Experiment gives B2O3 (amorphous, dense glass) a refractive index of 1.468 (at 589 nm, densified glass). Experiment gives B2O3 (hexagonal, P3121) a size of the birefringence of 0.033.
Task: estimate the r²SCAN result for beta-boron trioxide (Cmc2_1).
Answer: ε_∞ 2.89, ionic contribution to the dielectric constant 3.31, n 1.70, double refraction 0.030, reflectance R (hν < E_g) 0.067 and α_e 3.44 Å³ per formula unit

Task: estimate the r²SCAN and r²SCAN+rVV10 result for C3H5LiO2 (P21/c).
Answer: ε_∞ 2.27, ionic contribution to the dielectric constant 0.93, n 1.51, double refraction 0.083, reflectance R (hν < E_g) 0.041 and α_e 6.93 Å³ per formula unit

Task: estimate the HSE result for InSnVF6 (P1).
Answer: ε_∞ 3.22, n 1.79, double refraction 0.109, reflectance R (hν < E_g) 0.081 and α_e 14.3 Å³ per formula unit

Task: estimate the HSE result for Lu2MoO6 (I-42m).
Answer: ε_∞ 3.76, n 1.94, double refraction 0.023, reflectance R (hν < E_g) 0.102 and α_e 13.9 Å³ per formula unit

Task: estimate the HSE result for rubidium tetrafluoroferrate(III) (Pbcm).
Answer: ε_∞ 2.31, n 1.52, double refraction 0.008, reflectance R (hν < E_g) 0.043 and α_e 6.66 Å³ per formula unit

Q: What does r²SCAN give for Ru2AsP3 (Pm)?
A: The ε_∞ is 18.1, the ionic contribution to the dielectric constant is 11.5, the n is 4.25, the double refraction is 0.525, the reflectance R (hν < E_g) is 0.383 and the α_e is 18.4 Å³ per formula unit.

Q: What does r²SCAN give for SnCa3H2 (Cmcm)?
A: The ε_∞ is 11.4, the ionic contribution to the dielectric constant is 11.6, the n is 3.37, the double refraction is 0.253, the reflectance R (hν < E_g) is 0.295 and the α_e is 24.4 Å³ per formula unit.

Q: What does HSE give for AuCsTe (Pmma)?
A: The ε_∞ is 5.28, the n is 2.30, the double refraction is 0.660, the reflectance R (hν < E_g) is 0.155 and the α_e is 16.4 Å³ per formula unit.

Q: What does r²SCAN give for lanthanum yttrium oxide (P2_1/m)?
A: The ε_∞ is 3.53, the ionic contribution to the dielectric constant is 8.88, the n is 1.88, the double refraction is 0.071, the reflectance R (hν < E_g) is 0.093 and the α_e is 10.2 Å³ per formula unit.

As measured, BP (F-43m) has an electronic permittivity of 8.2 (zinc-blende) and a refractive index of 3.32 (at 488 nm, 298 K, Brewster angle).
Q: What does r²SCAN give for c-boron phosphide?
A: The ε_∞ is 8.74, the ionic contribution to the dielectric constant is 0.08, the n is 2.96, the double refraction is 0.000, the reflectance R (hν < E_g) is 0.245 and the α_e is 4.02 Å³ per formula unit.

Q: What does r²SCAN and r²SCAN+rVV10 give for In2GeTe4 (I-4)?
A: The ε_∞ is 10.8, the ionic contribution to the dielectric constant is 9.71, the n is 3.29, the double refraction is 0.012, the reflectance R (hν < E_g) is 0.285 and the α_e is 46.3 Å³ per formula unit.

Task: estimate the HSE result for double perovskite BiNaCs2F6.
Answer: ε_∞ 2.35, n 1.53, double refraction 0.000, reflectance R (hν < E_g) 0.044 and α_e 14.2 Å³ per formula unit

Task: estimate the HSE result for Cr4AlAgSe8 (F-43m).
Answer: ε_∞ 9.02, n 3.00, double refraction 0.000, reflectance R (hν < E_g) 0.250 and α_e 52.3 Å³ per formula unit

Q: What does r²SCAN and HSE06 give for KNpO11N3 (C2/c)?
A: The ε_∞ is 2.42, the n is 1.55, the double refraction is 0.165, the reflectance R (hν < E_g) is 0.047, the α_e is 17.5 Å³ per formula unit and the maximum polar-mode LO frequency ω_LO is 1588 cm-1.

Q: What does HSE give for perovskite SrHfS3 (Pnma)?
A: The ε_∞ is 6.80, the n is 2.61, the double refraction is 0.059, the reflectance R (hν < E_g) is 0.199 and the α_e is 18.3 Å³ per formula unit.

When Co2SiO4 (Imma) is measured, the refractive index is 1.93 (beta (modified spinel), at 589 nm, middle principal value).
Task: estimate the HSE result for β-cobalt orthosilicate.
Answer: ε_∞ 3.73, n 1.93, double refraction 0.033, reflectance R (hν < E_g) 0.101 and α_e 7.87 Å³ per formula unit

Task: estimate the r²SCAN and r²SCAN+rVV10 result for Rb2Pt3S4 (Fmmm).
Answer: ε_∞ 5.98, ionic contribution to the dielectric constant 3.01, n 2.44, double refraction 0.538, reflectance R (hν < E_g) 0.176 and α_e 32.7 Å³ per formula unit

Q: What does HSE give for MgSc2HfO6 (R3)?
A: The ε_∞ is 3.81, the n is 1.95, the double refraction is 0.054, the reflectance R (hν < E_g) is 0.104 and the α_e is 13.4 Å³ per formula unit.

Q: What does r²SCAN and r²SCAN+rVV10 give for SnBi4Se7 (P-3m1)?
A: The ε_∞ is 17.6, the ionic contribution to the dielectric constant is 64.4, the n is 4.19, the double refraction is 0.879, the reflectance R (hν < E_g) is 0.378 and the α_e is 69.6 Å³ per formula unit.

Task: estimate the r²SCAN+U and HSE06 result for SrNi2(PO4)2·2H2O (C2/m) (remark: has imaginary modes).
Answer: ε_∞ 2.93, n 1.71, double refraction 0.045, reflectance R (hν < E_g) 0.069, α_e 16.9 Å³ per formula unit and maximum polar-mode LO frequency ω_LO 3714 cm-1

Task: estimate the r²SCAN and r²SCAN+rVV10 result for InGa2As3 (Cc).
Answer: ε_∞ 12.0, ionic contribution to the dielectric constant 2.31, n 3.47, double refraction 0.011, reflectance R (hν < E_g) 0.305 and α_e 27.3 Å³ per formula unit

Q: What does HSE give for calcium cyanamide (R-3m)?
A: The ε_∞ is 3.11, the n is 1.76, the double refraction is 0.461, the reflectance R (hν < E_g) is 0.076 and the α_e is 5.71 Å³ per formula unit.

Task: estimate the HSE result for ZrP2Se6 (R3).
Answer: ε_∞ 6.94, n 2.63, double refraction 0.510, reflectance R (hν < E_g) 0.202 and α_e 38.8 Å³ per formula unit

Task: estimate the HSE result for Gd2OS2 (P2_1/c).
Answer: ε_∞ 5.65, n 2.38, double refraction 0.078, reflectance R (hν < E_g) 0.166 and α_e 14.5 Å³ per formula unit

Q: What does HSE give for SrCa2WO6 (R3)?
A: The ε_∞ is 3.58, the n is 1.89, the double refraction is 0.029, the reflectance R (hν < E_g) is 0.095 and the α_e is 15.7 Å³ per formula unit.

Task: estimate the r²SCAN+U and HSE06 result for MoCa6O8 (I4/mmm).
Answer: ε_∞ 3.42, ionic contribution to the dielectric constant 8.36, n 1.85, double refraction 0.016, reflectance R (hν < E_g) 0.089 and α_e 22.7 Å³ per formula unit

Task: estimate the HSE result for RbVBP2O9H (P2_1/c).
Answer: ε_∞ 2.61, n 1.62, double refraction 0.050, reflectance R (hν < E_g) 0.055 and α_e 15.6 Å³ per formula unit

Task: estimate the r²SCAN and r²SCAN+rVV10 result for Ba2OS (Pmn21).
Answer: ε_∞ 4.27, ionic contribution to the dielectric constant 12.8, n 2.07, double refraction 0.013, reflectance R (hν < E_g) 0.121 and α_e 13.4 Å³ per formula unit

Task: estimate the r²SCAN+U and HSE06 result for Ni2ZnAsO6 (P1).
Answer: ε_∞ 5.31, ionic contribution to the dielectric constant 7.60, n 2.30, double refraction 0.324, reflectance R (hν < E_g) 0.156 and α_e 13.6 Å³ per formula unit

Task: estimate the r²SCAN result for AgIn2SbO6 (R3).
Answer: ε_∞ 4.66, ionic contribution to the dielectric constant 6.84, n 2.16, double refraction 0.081, reflectance R (hν < E_g) 0.135 and α_e 17.1 Å³ per formula unit

Task: estimate the HSE result for nickel dicyanamide (P4_2/mnm).
Answer: ε_∞ 2.75, n 1.66, double refraction 0.425, reflectance R (hν < E_g) 0.061 and α_e 14.2 Å³ per formula unit

Q: What does r²SCAN+U and HSE06 give for Cu3NiO9P2 (P2_1/c)?
A: The ε_∞ is 3.52, the ionic contribution to the dielectric constant is 5.14, the n is 1.88, the double refraction is 0.075, the reflectance R (hν < E_g) is 0.093 and the α_e is 17.3 Å³ per formula unit.